DFT results

Compound & Symmetry & Case & Method & Remark & Result \\
\hline
CaCd$_{4}$Sr$_{5}$ & P4/mmm & (001) biaxial strain, ε$_{∥}$ = +2%, ε$_{⊥}$ = 0 & r2SCAN & - & near-Fermi-level density of states (DOS, window half-width ≈ 0.2 eV) 0.825 states/eV per atom; E$_{strain}$ 4.003 meV per atom; average in-plane stress (σ$_{xx}$ + σ$_{yy}$)/2 (tensile > 0) 1.041 GPa \\
Hf$_{3}$Pt & Pm-3n & lattice parameters set to Ti$_{3}$Pt values & LAK & - & near-Fermi-level density of states (DOS, window half-width ≈ 0.2 eV) 0.931 states/eV per atom \\
Se$_{3}$Sn$_{2}$Te & R3m & - & r2SCAN+rVV10 & - & near-Fermi-level density of states (DOS, window half-width ≈ 0.2 eV) 0.452 states/eV per atom \\
NV$_{2}$ & P4$_{2}$/mnm & - & r2SCAN & - & near-Fermi-level density of states (DOS, window half-width ≈ 0.2 eV) 0.863 states/eV per atom \\
Fe$_{3}$Mn$_{2}$Pt$_{5}$ & P4/mmm & - & r2SCAN & not the ground state & near-Fermi-level density of states (DOS, window half-width ≈ 0.2 eV) 0.575 states/eV per atom; spin polarization near the Fermi level -54.09 %; Hill shear modulus 81.62 GPa; Hill Young's modulus E$_{H}$ 215.5 GPa; single-crystal elastic constant C11 326.1 GPa; single-crystal elastic constant C12 99.76 GPa \\
W2Si3Ge & Amm2 & -2.4% uniaxial strain along [100] & PBEsol & - & near-Fermi-level density of states (DOS, window half-width ≈ 0.2 eV) 0.126 states/eV per atom; E$_{strain}$ 11.97 meV per atom; σ (uniaxial, tension positive) -11.63 GPa \\
HfTiRhCu$_{3}$ & P4mm, No. 99 & on the lattice of HfTiRhAu3 & LDA & - & near-Fermi-level density of states (DOS, window half-width ≈ 0.2 eV) 0.720 states/eV per atom; spin polarization near the Fermi level 9.79 %; largest on-site spin moment 0.165 μ_B \\
Ir$_{3}$La$_{2}$PdSi$_{4}$ & P-4m2 & - & r2SCAN & - & near-Fermi-level density of states (DOS, window half-width ≈ 0.2 eV) 0.584 states/eV per atom; Hill shear modulus 46.94 GPa; Hill Young's modulus E$_{H}$ 128.5 GPa; single-crystal elastic constant C11 231.9 GPa; single-crystal elastic constant C12 109.2 GPa; single-crystal elastic constant C13 137.9 GPa \\
BaBi$_{2}$Si & Cmcm & - & PBEsol & doubtful & near-Fermi-level density of states (DOS, window half-width ≈ 0.2 eV) 0.396 states/eV per atom \\
Fe$_{5}$Si & C2/m & ferromagnetic configuration & PBEsol & - & near-Fermi-level density of states (DOS, window half-width ≈ 0.2 eV) 0.803 states/eV per atom; spin polarization near the Fermi level 16.55 %; largest on-site spin moment 2.225 μ_B \\
AlB2-type Si$_{2}$Y & - & - & LDA & - & near-Fermi-level density of states (DOS, window half-width ≈ 0.2 eV) 0.581 states/eV per atom; Fermi velocity averaged over the Fermi surface 6.922 10⁵ m/s \\
NbCr8 & I4/mmm & - & PBEsol & - & near-Fermi-level density of states (DOS, window half-width ≈ 0.2 eV) 0.649 states/eV per atom \\
AlAu7 & P2/m & - & r2SCAN & - & near-Fermi-level density of states (DOS, window half-width ≈ 0.2 eV) 0.313 states/eV per atom \\
AuSnSb & F-43m & - & LDA & doubtful & near-Fermi-level density of states (DOS, window half-width ≈ 0.2 eV) 0.337 states/eV per atom \\
FeGa$_{2}$Ir$_{3}$ & P4/mmm & +2% equibiaxial strain in (110) & LDA & - & near-Fermi-level density of states (DOS, window half-width ≈ 0.2 eV) 0.534 states/eV per atom; spin polarization near the Fermi level -47.47 %; largest on-site spin moment 3.050 μ_B \\
CaGaNi$_{2}$ & P6$_{3}$/mmc & - & r2SCAN & - & near-Fermi-level density of states (DOS, window half-width ≈ 0.2 eV) 0.604 states/eV per atom \\
Mo3RuCN & Imm2 & - & PBEsol & doubtful: the average over energy may be far from the value at the Fermi level itself, and can even change the other way & near-Fermi-level density of states (DOS, window half-width ≈ 0.2 eV) 0.652 states/eV per atom \\
Al$_{2}$Lu$_{4}$PdPt & Pmm2 & - & PBEsol & - & near-Fermi-level density of states (DOS, window half-width ≈ 0.2 eV) 0.838 states/eV per atom \\
Fe$_{4}$GaIr$_{2}$Sn & P-4m2 & - & HSE06 & - & near-Fermi-level density of states (DOS, window half-width ≈ 0.2 eV) 0.249 states/eV per atom; spin polarization near the Fermi level 25.27 %; largest on-site spin moment 3.473 μ_B \\
Sc6ZrTi & Pmm2 & - & rSCAN & - & near-Fermi-level density of states (DOS, window half-width ≈ 0.2 eV) 1.803 states/eV per atom; largest on-site spin moment 0.015 μ_B \\
Cu$_{2}$PtSc$_{2}$ & I4/mmm & uniaxial strain ε = -2.4% along [110] & r2SCAN+SOC & - & near-Fermi-level density of states (DOS, window half-width ≈ 0.2 eV) 0.362 states/eV per atom \\
AuIr$_{5}$ & Cmmm & (100) biaxial strain, ε$_{∥}$ = +2%, ε$_{⊥}$ = 0 & r2SCAN & - & near-Fermi-level density of states (DOS, window half-width ≈ 0.2 eV) 1.329 states/eV per atom; E$_{strain}$ 24.82 meV per atom; average in-plane stress (σ$_{xx}$ + σ$_{yy}$)/2 (tensile > 0) 12.71 GPa \\
CoCuP & F-43m & lattice parameters set to CoCuAs values & WC & - & near-Fermi-level density of states (DOS, window half-width ≈ 0.2 eV) 0.948 states/eV per atom; Fermi velocity averaged over the Fermi surface 3.954 10⁵ m/s; largest on-site spin moment 0.001 μ_B \\
Se$_{2}$Sn$_{2}$Te$_{3}$Zn$_{3}$ & Imm2 & - & PBEsol & - & near-Fermi-level density of states (DOS, window half-width ≈ 0.2 eV) 0.246 states/eV per atom \\